DFT results

Crystal, Space group, System, Theory, Remark, Result
L12 Al3Lu, Pm-3m, p-type transport, HSE06 + SOC, -, highest power factor over relaxation time (300 K) 0.12 ×10¹⁰ W/(m K² s); highest power factor over relaxation time (600 K) 0.12 ×10¹⁰ W/(m K² s); highest power factor over relaxation time (900 K) 0.087 ×10¹⁰ W/(m K² s)
Tl2SiSe3, P-1, electrons as charge carriers, r2SCAN + SOC, -, highest power factor over relaxation time (300 K) 20 ×10¹⁰ W/(m K² s); highest power factor over relaxation time (600 K) 39 ×10¹⁰ W/(m K² s); highest power factor over relaxation time (900 K) 47 ×10¹⁰ W/(m K² s)
Ba2GeP2, P21/c, electrons as charge carriers, HSE06 + SOC, -, highest power factor over relaxation time (300 K) 10 ×10¹⁰ W/(m K² s); highest power factor over relaxation time (600 K) 22 ×10¹⁰ W/(m K² s); highest power factor over relaxation time (900 K) 31 ×10¹⁰ W/(m K² s)
CaGa2As2O7, R32, holes, HSE06 + SOC, -, highest power factor over relaxation time (300 K) 20 ×10¹⁰ W/(m K² s); highest power factor over relaxation time (600 K) 25 ×10¹⁰ W/(m K² s); highest power factor over relaxation time (900 K) 26 ×10¹⁰ W/(m K² s)
SnY2Te4, C2/m, electrons as charge carriers, r2SCAN + SOC, "The undoped crystal's own electrons and holes change the coefficient by 10 μV/K or more up to 10¹⁸ per cm³ at 600 K and up to 10¹⁹ at 900 K, and the second set's often at heavier doping and lower temperature too. Those values hang on the gap, and on giving electrons and holes the same relaxation time. r2SCAN usually makes a gap too narrow. HSE06 gives these bands a gap of 0.77 eV", highest power factor over relaxation time (300 K) 14 ×10¹⁰ W/(m K² s); highest power factor over relaxation time (600 K) 34 ×10¹⁰ W/(m K² s); highest power factor over relaxation time (900 K) 53 ×10¹⁰ W/(m K² s)
koechlinite (MoBi2O6), -, p-type transport, r2SCAN + SOC, -, highest power factor over relaxation time (300 K) 5.4 ×10¹⁰ W/(m K² s); highest power factor over relaxation time (600 K) 11 ×10¹⁰ W/(m K² s); highest power factor over relaxation time (900 K) 13 ×10¹⁰ W/(m K² s)
Sr3BN3, P4/mmm, p-type transport, r2SCAN + SOC, "The undoped crystal's own electrons and holes change the coefficient by 10 μV/K or more up to 10¹⁸ per cm³ at 900 K, and the second set's often at heavier doping and lower temperature too. Those values hang on the gap, and on giving electrons and holes the same relaxation time. r2SCAN usually makes a gap too narrow. HSE06 gives these bands a gap of 1.30 eV", highest power factor over relaxation time (300 K) 11 ×10¹⁰ W/(m K² s); highest power factor over relaxation time (600 K) 24 ×10¹⁰ W/(m K² s); highest power factor over relaxation time (900 K) 35 ×10¹⁰ W/(m K² s)
Ca2AsI, R-3m, electrons as charge carriers, r2SCAN + SOC, -, highest power factor over relaxation time (300 K) 11 ×10¹⁰ W/(m K² s); highest power factor over relaxation time (600 K) 29 ×10¹⁰ W/(m K² s); highest power factor over relaxation time (900 K) 51 ×10¹⁰ W/(m K² s)
Ba2LaBiO6, C2/m, electrons, r2SCAN + SOC, -, "highest power factor over relaxation time (with a coefficient of at least 100 microvolt per K, 300 K) 3.3 ×10¹⁰ W/(m K² s)"
BaAs2F8, C2/m, electrons as charge carriers, r2SCAN + SOC, -, highest power factor over relaxation time (300 K) 12 ×10¹⁰ W/(m K² s); highest power factor over relaxation time (600 K) 23 ×10¹⁰ W/(m K² s); highest power factor over relaxation time (900 K) 30 ×10¹⁰ W/(m K² s)
ScCuBaSe3, Cmcm, electrons as charge carriers, r2SCAN + SOC, "The undoped crystal's own electrons and holes change the coefficient by 10 μV/K or more up to 10¹⁸ per cm³ at 900 K, and the second set's often at heavier doping and lower temperature too. Those values hang on the gap, and on giving electrons and holes the same relaxation time. r2SCAN usually makes a gap too narrow. HSE06 gives these bands a gap of 1.37 eV", highest power factor over relaxation time (300 K) 4.3 ×10¹⁰ W/(m K² s); highest power factor over relaxation time (600 K) 12 ×10¹⁰ W/(m K² s); highest power factor over relaxation time (900 K) 22 ×10¹⁰ W/(m K² s)
PtSnS4, C2/m, holes, r2SCAN + SOC, -, highest power factor over relaxation time (300 K) 11 ×10¹⁰ W/(m K² s); highest power factor over relaxation time (600 K) 23 ×10¹⁰ W/(m K² s); highest power factor over relaxation time (900 K) 35 ×10¹⁰ W/(m K² s)